Relaxed structures from a DFT study of these cases:
- bis(cyclopentadienyl)dimethylhafnium adsorbed on a full inhibitor layer of butanethiol (bound by BuSH → C4H9S* + ½ H2; 6.1 per nm²) on bare W(110)
- the reaction [C4H9S]* + HfCp2Me2 → Me* + [C4H9S]Hf(C5H5)2Me (HfCp2Me2 = bis(cyclopentadienyl)dimethylhafnium) at a full inhibitor layer of butanethiol (bound by BuSH → C4H9S* + ½ H2; 6.1 per nm²) on bare W(110)
- the reaction HfCp2Me2 → Hf(C5H5)2Me* + Me* (HfCp2Me2 = bis(cyclopentadienyl)dimethylhafnium) at a full inhibitor layer of butanethiol (bound by BuSH → C4H9S* + ½ H2; 6.1 per nm²) on bare W(110)
- bis(cyclopentadienyl)dimethylhafnium adsorbed on a full inhibitor layer of butanethiol (bound by BuSH → C4H9S* + ½ H2; 6.1 per nm²), less one molecule per cell, on bare W(110)
- the reaction HfCp2Me2 → Hf(C5H5)2Me* + Me* (HfCp2Me2 = bis(cyclopentadienyl)dimethylhafnium) at a full inhibitor layer of butanethiol (bound by BuSH → C4H9S* + ½ H2; 6.1 per nm²), less one molecule per cell, on bare W(110)
- the reaction [C4H9S]* + HfCp2Me2 → Me* + [C4H9S]Hf(C5H5)2Me (HfCp2Me2 = bis(cyclopentadienyl)dimethylhafnium) at a full inhibitor layer of butanethiol (bound by BuSH → C4H9S* + ½ H2; 6.1 per nm²), less one molecule per cell, on bare W(110)

They can include metastable forms and reference structures, such as a clean host or a free molecule. Learned potentials proposed many of the starting structures, and made any amorphous part.

A slab (C48H97HfS9W84), relaxed in r2SCAN+rVV10 with the first 42 atoms held:
239
Lattice="12.9382 0 0 -5.9863 11.47 0 0 0 35" pbc="T T F"
W 3.862 0.273 6
W 11.586 0.819 6
W 6.373 1.365 6
W 1.159 1.912 6
W 8.883 2.458 6
W 3.669 3.004 6
W -1.545 3.55 6
W 6.179 4.096 6
W 0.965 4.643 6
W 8.69 5.189 6
W 3.476 5.735 6
W -1.738 6.281 6
W 5.986 6.827 6
W 0.772 7.374 6
W 8.497 7.92 6
W 3.283 8.466 6
W -1.931 9.012 6
W 5.793 9.558 6
W 0.579 10.104 6
W -4.635 10.651 6
W 3.09 11.197 6
W 0 0 8.235
W 7.724 0.546 8.235
W 2.51 1.092 8.235
W 10.235 1.639 8.235
W 5.021 2.185 8.235
W -0.193 2.731 8.235
W 7.531 3.277 8.235
W 2.317 3.823 8.235
W 10.042 4.37 8.235
W 4.828 4.916 8.235
W -0.386 5.462 8.235
W 7.338 6.008 8.235
W 2.124 6.554 8.235
W -3.09 7.101 8.235
W 4.635 7.647 8.235
W -0.579 8.193 8.235
W 7.145 8.739 8.235
W 1.931 9.285 8.235
W -3.283 9.832 8.235
W 4.441 10.378 8.235
W -0.772 10.924 8.235
W 8.878 2.466 10.449
W 3.683 2.997 10.444
W -4.624 10.651 10.447
W 3.858 0.275 10.45
W 11.588 0.819 10.484
W 6.382 1.354 10.453
W 1.164 1.912 10.494
W -1.545 3.557 10.499
W 6.17 4.102 10.458
W 0.971 4.638 10.492
W 8.692 5.186 10.458
W 3.471 5.739 10.503
W -1.75 6.287 10.454
W 5.989 6.83 10.476
W 0.751 7.362 10.483
W 8.49 7.92 10.455
W 3.276 8.45 10.473
W -1.925 9.011 10.453
W 5.793 9.563 10.494
W 0.577 10.098 10.466
W 3.103 11.206 10.49
W 7.713 0.551 12.619
W 2.517 1.098 12.624
W 5.018 2.167 12.637
W -0.205 2.708 12.611
W 7.524 3.266 12.63
W 10.038 4.368 12.629
W 4.85 4.898 12.626
W -3.098 7.096 12.625
W -0.592 8.203 12.636
W 7.159 8.743 12.614
W -3.278 9.822 12.633
W 4.391 10.291 12.627
W -0.789 10.925 12.643
W 2.348 3.784 12.74
W 7.338 5.994 12.657
W 2.117 6.604 12.673
W 1.886 9.29 12.664
W 10.198 1.637 12.768
W -0.427 5.479 12.778
W 4.639 7.613 12.791
W -5.962 11.434 12.76
S 11.245 0.235 14.436
S 9.053 3.064 14.525
S 0.667 4.103 14.452
S -1.567 6.878 14.526
S 6.588 7.358 14.538
S 0.795 10.636 14.486
S -4.142 11.101 14.52
S 4.242 3.433 14.556
S 3.34 6.802 14.742
H 3.701 0.554 15.749
H 6.882 1.236 15.735
H 2.508 8.914 15.661
H 6.236 3.998 15.776
H 9.075 5.117 15.794
H 8.492 8.11 15.816
H -1.435 8.921 15.802
H 8.36 0.27 15.948
H 10.619 4.257 15.948
H 0.063 7.979 15.943
C 7.267 0.236 15.954
C 2.633 0.507 15.981
H 2.239 1.528 15.982
C 5.178 4.135 16.019
C 9.532 4.143 15.99
H 4.95 5.203 16.033
C -1.029 7.923 15.991
C 3.227 8.163 15.994
C 7.416 8.15 16.011
H 4.218 8.626 16
H 7.106 9.199 16.005
C 11.653 0.852 16.142
H -0.201 0.976 16.124
H 11.19 1.839 16.183
C 1.061 4.69 16.179
H 2.15 4.765 16.188
H 0.648 5.699 16.211
H 0.935 2.812 17.228
H 7.348 6.393 17.247
H -3.226 10.22 17.208
H 5.674 10.444 17.194
H -0.372 11.12 17.192
C 0.725 11.126 17.239
H 4.131 11.274 17.228
H 5.098 2.403 17.294
H 3.657 3.392 17.342
C 4.753 3.444 17.3
H 7.965 3.403 17.254
C 9.055 3.514 17.285
H -0.55 3.747 17.262
C 0.542 3.832 17.311
H -2.628 7.254 17.257
C -1.534 7.32 17.288
H 5.907 7.381 17.326
C 7.002 7.434 17.282
C 2.888 7.566 17.349
H 1.025 10.074 17.323
C -3.655 11.229 17.265
C 5.214 11.435 17.28
H 9.451 2.495 17.371
H -1.176 6.288 17.381
H 1.82 7.323 17.395
H -4.738 11.086 17.361
H 3.413 6.608 17.462
H 3.94 0.601 18.423
H 6.838 1.459 18.41
H -1.48 9.146 18.428
H 2.767 9.431 18.434
C 7.174 0.418 18.478
C 2.855 0.479 18.505
H 8.27 0.465 18.481
H 2.448 1.496 18.527
C 5.262 4.159 18.549
H 6.352 4.256 18.496
C 9.46 4.319 18.517
H 10.547 4.464 18.511
H 9.03 5.326 18.451
C -1.097 8.123 18.511
C 7.523 8.119 18.541
H 8.618 8.148 18.518
H -0.005 8.217 18.507
C 3.263 8.459 18.522
H 4.338 8.669 18.48
H 7.202 9.167 18.537
C 11.573 0.604 18.618
H -0.28 0.759 18.645
H 4.877 5.187 18.551
H 11.134 1.607 18.664
C 0.957 4.436 18.655
H 2.05 4.517 18.685
H 0.584 5.465 18.711
H 0.853 2.621 19.845
C 4.863 3.455 19.84
C 9.039 3.658 19.823
C 7.041 7.444 19.818
C -1.552 7.502 19.827
H -3.062 10.215 19.813
H 5.615 10.274 19.834
H 4.07 11.122 19.847
C -3.477 11.227 19.801
H -0.394 11.211 19.808
C 0.698 11.266 19.78
C 5.154 11.265 19.832
H 5.254 2.434 19.869
H 9.489 2.666 19.925
H 3.775 3.388 19.932
H 7.954 3.526 19.872
H -0.628 3.576 19.867
C 0.463 3.642 19.857
H 7.37 6.401 19.866
H 3.399 6.831 19.937
H -2.64 7.406 19.866
H 5.947 7.443 19.858
H 1.836 7.645 19.936
C 2.916 7.809 19.852
H 1.076 10.246 19.896
H -4.559 11.134 19.926
H -1.133 6.499 19.955
H 7.008 0.374 20.649
H 2.901 0.289 20.671
H 5.236 3.981 20.721
H 9.341 4.253 20.688
H 7.403 7.957 20.712
H -1.242 8.109 20.681
H 3.234 8.414 20.704
H 11.426 0.289 20.763
H 0.779 4.104 20.795
H 5.07 6.449 21.776
H 2.443 5.953 22.01
H 5.094 9.105 21.959
H 1.104 8.085 22.227
H 2.64 10.286 22.216
C 4.558 6.142 22.675
C 3.172 5.899 22.803
C 5.199 9.091 23.049
C 1.442 8.627 23.096
C 2.236 9.796 23.089
H 6.18 8.651 23.261
H 5.223 10.136 23.377
C 5.152 5.957 23.942
Hf 3.606 7.956 24.148
C 2.913 5.558 24.156
H 6.194 6.111 24.18
C 1.153 8.305 24.447
C 2.442 10.191 24.429
H 1.952 5.301 24.573
H 0.553 7.475 24.787
H 3.044 11.024 24.757
C 4.141 5.588 24.855
C 1.767 9.278 25.267
H 4.278 5.395 25.906
C 4.459 8.272 26.196
H 5.473 7.862 26.251
H 1.75 9.302 26.345
H 4.519 9.342 26.421
H 3.887 7.81 27.007

A slab (C48H97HfS9W84), relaxed in r2SCAN+rVV10 with the first 42 atoms held:
239
Lattice="12.9382 0 0 -5.9863 11.47 0 0 0 35" pbc="T T F"
W 3.862 0.273 6
W 11.586 0.819 6
W 6.373 1.365 6
W 1.159 1.912 6
W 8.883 2.458 6
W 3.669 3.004 6
W -1.545 3.55 6
W 6.179 4.096 6
W 0.965 4.643 6
W 8.69 5.189 6
W 3.476 5.735 6
W -1.738 6.281 6
W 5.986 6.827 6
W 0.772 7.374 6
W 8.497 7.92 6
W 3.283 8.466 6
W -1.931 9.012 6
W 5.793 9.558 6
W 0.579 10.104 6
W -4.635 10.651 6
W 3.09 11.197 6
W 0 0 8.235
W 7.724 0.546 8.235
W 2.51 1.092 8.235
W 10.235 1.639 8.235
W 5.021 2.185 8.235
W -0.193 2.731 8.235
W 7.531 3.277 8.235
W 2.317 3.823 8.235
W 10.042 4.37 8.235
W 4.828 4.916 8.235
W -0.386 5.462 8.235
W 7.338 6.008 8.235
W 2.124 6.554 8.235
W -3.09 7.101 8.235
W 4.635 7.647 8.235
W -0.579 8.193 8.235
W 7.145 8.739 8.235
W 1.931 9.285 8.235
W -3.283 9.832 8.235
W 4.441 10.378 8.235
W -0.772 10.924 8.235
W 3.855 0.269 10.461
W 11.585 0.808 10.466
W 6.381 1.357 10.452
W 1.163 1.924 10.475
W 8.886 2.454 10.466
W 3.682 2.995 10.451
W -1.533 3.565 10.485
W 6.17 4.097 10.454
W 0.976 4.639 10.487
W 8.692 5.181 10.457
W 3.475 5.737 10.486
W -1.744 6.29 10.463
W 5.993 6.829 10.474
W 0.754 7.364 10.481
W 8.49 7.922 10.474
W 3.286 8.453 10.472
W -1.93 9.015 10.46
W 5.789 9.555 10.484
W 0.574 10.099 10.47
W -4.633 10.656 10.471
W 3.086 11.191 10.465
W 7.718 0.555 12.622
W 5.027 2.168 12.635
W -0.231 2.648 12.638
W 7.525 3.272 12.641
W 10.032 4.376 12.619
W 4.839 4.906 12.638
W -3.09 7.099 12.625
W -0.585 8.207 12.645
W -0.768 10.922 12.646
W 12.927 0.005 12.667
W 2.504 1.079 12.672
W 10.206 1.641 12.659
W 2.336 3.789 12.68
W 7.331 5.988 12.663
W 2.13 6.608 12.673
W 4.615 7.618 12.72
W 7.147 8.736 12.653
W 1.916 9.299 12.659
W -3.297 9.842 12.669
W 4.422 10.374 12.674
W -0.413 5.478 12.778
S 0.66 3.996 14.412
S 9.111 2.958 14.48
S -1.458 6.863 14.528
S 0.873 10.605 14.493
S 4.314 3.431 14.575
S 6.742 7.285 14.613
S 3.41 6.74 14.725
S 5.827 10.538 14.667
S -3.723 11.15 14.69
H 11.032 1.125 15.732
H 6.392 3.963 15.684
H 8.608 0.129 15.83
H 4.177 0.707 15.821
H 7.161 1.167 15.783
H 9.114 5.004 15.76
H 8.844 7.414 15.814
H -0.288 8.607 15.786
H 2.49 8.725 15.806
C 7.519 0.145 15.94
H -0.159 0.86 15.934
C 9.607 4.042 15.933
H 10.689 4.178 15.867
C 11.796 0.385 15.985
C 5.348 4.065 15.997
C -0.592 7.588 16.033
C 7.85 7.829 16.002
C 3.306 8.041 16.045
H 4.249 8.592 15.991
H 7.905 8.92 15.954
H 1.85 2.979 16.147
C 1.309 3.929 16.14
H 5.107 5.128 16.067
H 0.309 6.971 16.115
H -1.895 10.418 16.07
C -2.476 11.344 16.056
H 2.044 4.74 16.174
H 5.445 2.312 17.246
H -0.43 3.206 17.182
H 8.1 3.216 17.215
C 9.182 3.388 17.233
H -0.252 4.959 17.208
H -2.247 8.291 17.203
C 2.729 0.07 17.346
H 2.217 1.041 17.317
H 9.643 2.396 17.308
C 5.023 3.324 17.282
C 0.303 4.017 17.264
H 7.203 6.242 17.295
H -1.978 6.563 17.323
C 7.222 7.34 17.291
C -1.461 7.529 17.273
H 6.17 7.654 17.313
H 1.359 9.982 17.317
C 1.071 11.038 17.264
H -0.021 11.06 17.31
C 5.583 11.175 17.323
H 3.936 3.198 17.369
H 3.804 6.483 17.434
C 3.14 7.355 17.393
H 6.235 10.293 17.386
H -4.056 10.787 17.391
H 4.557 10.79 17.37
H 2.12 6.959 17.485
H 8.729 0.308 18.403
H 7.345 1.373 18.398
H 6.61 4.205 18.448
H -2.307 4.435 18.419
H 9.056 5.195 18.396
C 7.634 0.319 18.463
C 11.846 0.599 18.525
H -0.059 0.962 18.468
H 11.208 1.489 18.481
C 5.527 4.059 18.522
C 9.558 4.222 18.455
H 5.095 5.066 18.534
H 8.963 7.524 18.543
C 7.919 7.844 18.547
H 4.492 8.58 18.525
H -0.101 8.681 18.489
H 7.938 8.942 18.534
H 2.851 9.168 18.529
H 4.336 0.753 18.609
H 1.603 2.981 18.625
C 1.042 3.923 18.602
H 1.794 4.72 18.649
H 0.115 6.949 18.609
C -0.648 7.734 18.552
C 3.448 8.254 18.586
H -1.879 10.485 18.606
C -2.416 11.44 18.612
H -0.608 3.196 19.812
C 5.187 3.339 19.821
C 9.224 3.545 19.779
C 0.13 4.002 19.819
H -0.414 4.949 19.845
C 7.232 7.35 19.81
C -1.497 7.712 19.816
H 6.187 7.673 19.833
H -2.225 8.527 19.822
C 1.199 11.22 19.804
C 5.643 11.339 19.844
C 2.73 0.075 19.878
H 2.207 1.034 19.93
H 5.66 2.354 19.864
H 9.7 2.563 19.852
H 4.107 3.188 19.91
H 8.147 3.394 19.894
H 7.234 6.256 19.851
H -2.058 6.775 19.9
C 3.194 7.554 19.915
H 1.507 10.178 19.921
H 6.277 10.449 19.898
H -4.017 10.758 19.901
H 4.605 11.008 19.946
H 0.111 11.251 19.902
H 3.783 6.635 19.992
H 2.142 7.276 20.018
H 7.611 0.317 20.636
H 9.572 4.142 20.626
H 11.868 0.495 20.707
H 0.703 3.924 20.745
H 5.519 3.904 20.695
H 7.719 7.718 20.715
H -0.885 7.811 20.714
H 3.451 8.192 20.765
H -2.646 11.45 20.779
H 5.472 6.448 21.877
H 5.611 8.969 21.908
H 7.871 5.257 22.029
H -3.492 7.434 22.132
H -4.795 9.847 22.056
C 7.185 5.409 22.847
C 5.928 6.051 22.77
C 6.122 9.285 22.805
C 7.45 9.762 22.878
C -3.529 7.448 23.227
H -2.919 8.299 23.55
H -3.03 6.533 23.567
C 5.367 6.068 24.073
Hf 7.358 7.572 24.134
C 5.575 9.315 24.113
C 7.403 5.037 24.191
C -5.214 10.079 24.227
H 4.405 6.474 24.345
H 4.572 9.028 24.388
H 8.292 4.565 24.581
H -4.269 10.429 24.614
C 6.28 5.436 24.948
C 6.566 9.813 24.988
H 6.155 5.307 26.011
H 6.468 9.938 26.054
C 8.043 7.509 26.267
H 8.6 6.585 26.46
H -4.227 8.351 26.476
H 7.239 7.553 27.009

A slab (C36H81S9W84), relaxed in r2SCAN+rVV10 with the first 42 atoms held:
210
Lattice="12.9382 0 0 -5.9863 11.47 0 0 0 27.5" pbc="T T F"
W 3.862 0.273 6
W 11.586 0.819 6
W 6.373 1.365 6
W 1.159 1.912 6
W 8.883 2.458 6
W 3.669 3.004 6
W -1.545 3.55 6
W 6.179 4.096 6
W 0.965 4.643 6
W 8.69 5.189 6
W 3.476 5.735 6
W -1.738 6.281 6
W 5.986 6.827 6
W 0.772 7.374 6
W 8.497 7.92 6
W 3.283 8.466 6
W -1.931 9.012 6
W 5.793 9.558 6
W 0.579 10.104 6
W -4.635 10.651 6
W 3.09 11.197 6
W 0 0 8.235
W 7.724 0.546 8.235
W 2.51 1.092 8.235
W 10.235 1.639 8.235
W 5.021 2.185 8.235
W -0.193 2.731 8.235
W 7.531 3.277 8.235
W 2.317 3.823 8.235
W 10.042 4.37 8.235
W 4.828 4.916 8.235
W -0.386 5.462 8.235
W 7.338 6.008 8.235
W 2.124 6.554 8.235
W -3.09 7.101 8.235
W 4.635 7.647 8.235
W -0.579 8.193 8.235
W 7.145 8.739 8.235
W 1.931 9.285 8.235
W -3.283 9.832 8.235
W 4.441 10.378 8.235
W -0.772 10.924 8.235
W 3.853 0.27 10.46
W 11.585 0.809 10.467
W 6.38 1.357 10.452
W 1.163 1.924 10.476
W 8.887 2.454 10.467
W 3.682 2.994 10.451
W -1.532 3.565 10.484
W 6.171 4.098 10.456
W 0.976 4.64 10.485
W 8.691 5.182 10.458
W 3.474 5.736 10.485
W -1.745 6.29 10.461
W 5.994 6.83 10.475
W 0.754 7.363 10.481
W 8.49 7.922 10.476
W 3.286 8.453 10.47
W -1.93 9.014 10.459
W 5.789 9.555 10.484
W 0.573 10.099 10.47
W -4.634 10.654 10.472
W 3.085 11.191 10.465
W 7.716 0.554 12.622
W 5.025 2.168 12.635
W -0.231 2.65 12.639
W 7.525 3.27 12.643
W 10.032 4.378 12.618
W 4.839 4.908 12.637
W -3.091 7.097 12.628
W -0.585 8.203 12.644
W -0.769 10.922 12.644
W 12.926 0.005 12.669
W 2.504 1.077 12.673
W 10.203 1.642 12.66
W 2.338 3.79 12.682
W 7.328 5.993 12.669
W 2.131 6.606 12.675
W 4.613 7.62 12.711
W 7.144 8.734 12.664
W 1.916 9.297 12.656
W -3.296 9.84 12.668
W 4.422 10.375 12.672
W -0.409 5.477 12.778
S 0.664 3.998 14.413
S 9.12 2.979 14.479
S -1.457 6.863 14.528
S 0.863 10.589 14.489
S 4.309 3.433 14.574
S 6.752 7.286 14.636
S 3.419 6.745 14.722
S 5.825 10.538 14.668
S -3.727 11.146 14.69
H 11.032 1.125 15.733
H 6.387 3.962 15.685
H 8.6 0.123 15.818
H 4.176 0.699 15.816
H 7.152 1.159 15.768
H 9.102 5.014 15.773
H 8.855 7.4 15.846
H -0.29 8.613 15.78
H 2.503 8.734 15.796
C 7.511 0.139 15.929
H -0.158 0.861 15.932
C 9.602 4.055 15.941
H 10.683 4.201 15.878
C 11.797 0.385 15.985
C 5.344 4.069 15.997
C -0.587 7.592 16.029
C 7.862 7.816 16.032
C 3.317 8.048 16.038
H 4.262 8.596 15.981
H 7.92 8.907 15.984
C 1.307 3.945 16.143
H 5.106 5.133 16.064
H 0.317 6.981 16.107
H -1.903 10.413 16.074
C -2.481 11.341 16.056
H 1.856 2.999 16.158
H 2.035 4.761 16.176
H 5.429 2.318 17.247
H -0.432 3.215 17.18
H 8.098 3.208 17.208
C 9.178 3.387 17.233
H -0.264 4.968 17.204
H -2.235 8.295 17.209
C 2.727 0.078 17.346
H 2.214 1.048 17.307
H 9.645 2.398 17.299
C 5.013 3.332 17.282
C 0.296 4.029 17.263
H 7.216 6.235 17.334
H -1.968 6.567 17.327
C 7.237 7.332 17.327
C -1.45 7.533 17.274
H 1.359 9.98 17.312
H -0.029 11.048 17.297
C 1.064 11.033 17.254
C 5.586 11.18 17.326
H 3.925 3.213 17.369
H 3.813 6.495 17.433
C 3.15 7.369 17.388
H 6.187 7.649 17.355
H 6.241 10.301 17.396
H -4.055 10.794 17.403
H 4.561 10.791 17.372
H 2.13 6.976 17.482
H 8.714 0.323 18.391
H 7.318 1.373 18.383
H 6.606 4.201 18.449
H 10.614 4.429 18.441
H 9.034 5.18 18.413
C 7.619 0.322 18.451
C 11.84 0.616 18.521
H -0.059 0.964 18.478
H 11.216 1.514 18.451
C 5.522 4.066 18.52
C 9.542 4.21 18.465
H 5.1 5.078 18.529
H 9.001 7.535 18.537
C -0.628 7.736 18.546
H 4.508 8.591 18.516
H -0.077 8.68 18.478
H 2.871 9.192 18.509
H 4.352 0.769 18.578
H 1.599 3.001 18.626
C 1.031 3.94 18.603
H 0.133 6.948 18.6
C 7.953 7.841 18.572
C 3.462 8.274 18.576
H 7.958 8.939 18.558
H -1.882 10.505 18.617
C -2.409 11.467 18.607
H 1.777 4.743 18.654
H -0.621 3.203 19.803
C 5.171 3.354 19.819
C 9.197 3.515 19.777
C 0.116 4.01 19.817
H -0.429 4.956 19.848
C -1.467 7.721 19.817
H -2.188 8.543 19.826
C 1.19 11.221 19.793
C 5.598 11.383 19.848
C 2.753 0.14 19.879
H 2.231 1.101 19.905
H 5.635 2.365 19.869
H 9.704 2.549 19.856
H 4.09 3.214 19.907
H 8.124 3.325 19.858
H 7.337 6.25 19.912
H -2.034 6.79 19.905
C 7.317 7.342 19.863
C 3.202 7.589 19.911
H 6.271 7.654 19.935
H 1.507 10.182 19.909
H 6.217 10.485 19.937
H -3.992 10.825 19.945
H 4.553 11.067 19.93
H 0.102 11.243 19.891
H 3.791 6.671 20.001
H 2.149 7.314 20.012
H 7.598 0.322 20.623
H 9.495 4.119 20.637
H 11.808 0.558 20.7
H 0.687 3.926 20.744
H 5.507 3.922 20.691
H 7.841 7.725 20.742
H -0.841 7.818 20.707
H 3.378 0.079 20.773
H 3.462 8.234 20.753

A slab (C44H88HfS8W84), relaxed in r2SCAN+rVV10 with the first 42 atoms held:
225
Lattice="12.9382 0 0 -5.9863 11.47 0 0 0 32.5" pbc="T T F"
W 3.862 0.273 6
W 11.586 0.819 6
W 6.373 1.365 6
W 1.159 1.912 6
W 8.883 2.458 6
W 3.669 3.004 6
W -1.545 3.55 6
W 6.179 4.096 6
W 0.965 4.643 6
W 8.69 5.189 6
W 3.476 5.735 6
W -1.738 6.281 6
W 5.986 6.827 6
W 0.772 7.374 6
W 8.497 7.92 6
W 3.283 8.466 6
W -1.931 9.012 6
W 5.793 9.558 6
W 0.579 10.104 6
W -4.635 10.651 6
W 3.09 11.197 6
W 0 0 8.235
W 7.724 0.546 8.235
W 2.51 1.092 8.235
W 10.235 1.639 8.235
W 5.021 2.185 8.235
W -0.193 2.731 8.235
W 7.531 3.277 8.235
W 2.317 3.823 8.235
W 10.042 4.37 8.235
W 4.828 4.916 8.235
W -0.386 5.462 8.235
W 7.338 6.008 8.235
W 2.124 6.554 8.235
W -3.09 7.101 8.235
W 4.635 7.647 8.235
W -0.579 8.193 8.235
W 7.145 8.739 8.235
W 1.931 9.285 8.235
W -3.283 9.832 8.235
W 4.441 10.378 8.235
W -0.772 10.924 8.235
W 3.858 0.274 10.454
W 11.585 0.816 10.486
W 6.377 1.356 10.456
W 1.167 1.913 10.49
W 8.883 2.464 10.466
W 3.684 3.002 10.455
W -1.547 3.558 10.49
W 6.171 4.101 10.459
W 0.958 4.629 10.481
W 8.692 5.185 10.454
W 3.465 5.728 10.497
W -1.746 6.293 10.455
W 5.982 6.827 10.466
W 0.771 7.361 10.497
W 8.486 7.919 10.457
W 3.279 8.46 10.456
W -1.923 9.007 10.459
W 5.799 9.568 10.486
W 0.581 10.101 10.466
W -4.629 10.654 10.467
W 3.095 11.206 10.486
W 7.711 0.555 12.615
W 2.515 1.085 12.622
W 5.019 2.17 12.641
W -0.225 2.679 12.611
W 7.514 3.271 12.642
W 10.033 4.372 12.62
W 4.827 4.926 12.647
W 7.336 5.997 12.649
W 2.164 6.618 12.619
W -3.102 7.092 12.642
W -0.57 8.198 12.646
W 7.159 8.733 12.615
W -3.282 9.813 12.642
W 4.417 10.338 12.626
W -0.782 10.916 12.649
W 4.632 7.625 12.689
W 1.912 9.273 12.689
W 10.208 1.63 12.775
W 2.343 3.802 12.764
W -0.418 5.476 12.765
W 6.955 11.443 12.775
S 0.596 4.033 14.406
S 11.175 0.142 14.525
S 9.061 3.14 14.539
S 4.129 3.449 14.527
S -1.553 6.898 14.528
S 6.386 7.274 14.493
S 0.789 10.663 14.493
S -4.109 11.124 14.541
H 6.641 1.277 15.686
H 8.289 8.124 15.693
H 4.574 8.961 15.713
H 3.099 9.858 15.745
H 3.802 0.431 15.77
H 5.912 4.493 15.775
H 8.89 5.213 15.763
H -1.438 8.962 15.775
C 7.157 0.344 15.931
H 8.233 0.533 15.915
C 7.223 8.132 15.942
H 6.879 9.168 15.942
C 2.732 0.479 15.993
H 2.427 1.528 15.987
C 9.423 4.283 15.981
C 4.844 4.388 15.988
H 10.496 4.49 15.961
H 4.383 5.378 15.964
C -1.039 7.966 15.986
H 0.053 8.012 15.954
C 0.692 4.176 16.247
C 4.036 9.718 16.292
C 4.822 11.008 16.28
H 1.759 4.22 16.476
H 0.238 5.14 16.486
H 0.436 2.074 16.607
H -1.053 2.984 16.635
H 10.279 0.37 16.756
H 5.805 10.917 16.752
C -0.001 3.022 16.94
H 3.487 7.134 16.972
H 1.993 8.043 17.047
H 5.037 2.651 17.231
H 7.893 3.464 17.238
H 7.317 6.397 17.201
H -2.662 7.338 17.239
C 6.91 7.415 17.239
H -3.281 10.198 17.23
H -0.38 11.073 17.214
C 0.708 11.206 17.239
H 9.423 2.62 17.335
C 4.572 3.643 17.279
C 8.978 3.621 17.269
H 5.825 7.301 17.344
C -1.566 7.383 17.281
H -4.731 11.173 17.343
C -3.637 11.235 17.274
H 3.496 3.462 17.386
H -1.23 6.345 17.387
H 1.132 10.202 17.351
C 2.938 7.868 17.568
C 3.734 9.164 17.681
H 4.668 8.983 18.225
H 6.66 1.594 18.33
H 3.176 9.899 18.274
H 3.978 0.551 18.443
C 7.089 0.592 18.438
H 8.177 0.739 18.422
H 6.151 4.564 18.418
H 8.954 5.433 18.434
H 8.549 8.252 18.361
H -1.48 9.208 18.421
C 2.89 0.452 18.524
C 0.097 3.135 18.458
C 5.072 4.397 18.509
C 9.357 4.417 18.514
H 10.445 4.532 18.545
H 4.616 5.394 18.529
H 2.721 7.433 18.546
C -1.123 8.176 18.508
H -0.029 8.235 18.523
C 7.462 8.152 18.456
H 7.076 9.18 18.454
H 2.503 1.475 18.562
H -0.17 1.021 18.842
H 1.152 3.174 18.754
H -0.338 4.088 18.783
H 11.276 1.95 18.887
C -0.602 1.976 19.152
H 5.216 2.672 19.824
C 4.761 3.667 19.809
H 7.784 3.664 19.811
C 8.873 3.761 19.801
H 7.526 6.459 19.818
H -2.711 7.49 19.826
C 7.115 7.471 19.773
C -1.62 7.559 19.809
H -3.06 10.17 19.809
C -3.461 11.187 19.808
H -0.403 11.33 19.825
C 0.681 11.457 19.771
H 9.295 2.758 19.907
H 3.683 3.535 19.933
H -1.226 6.547 19.935
H 6.032 7.383 19.899
H 1.133 10.473 19.917
H -4.546 11.113 19.923
H 5.572 9.761 20.121
H 3.48 11.429 20.071
H -0.533 2.035 20.239
H 6.97 0.622 20.608
H 7.506 8.027 20.629
H 2.386 8.767 20.563
H 2.916 0.232 20.689
H 5.13 4.219 20.676
H 9.167 4.34 20.68
H 3.955 7.99 20.66
H -1.31 8.147 20.676
C 4.239 11.391 20.837
C 5.347 10.51 20.862
C 3.125 8.368 21.267
H 2.658 7.511 21.764
C 10.285 0.729 21.992
C 6.084 10.766 22.036
H 9.582 1.503 22.262
H 6.976 10.25 22.352
H 0.73 9.29 22.638
C 11.414 0.332 22.745
Hf 3.856 9.848 22.786
H 7.418 0.381 22.989
H 5.974 8.026 23.005
C 1.407 9.664 23.39
C 1.792 11.011 23.563
H 11.728 0.75 23.691
C 5.309 8.451 23.767
H 4.793 7.619 24.257
C 2.099 8.888 24.345
H 2.055 7.814 24.439
H 5.952 8.918 24.522
C 2.72 11.067 24.635
H 9.182 0.487 25.018
C 2.904 9.752 25.119
H 3.567 9.455 25.916
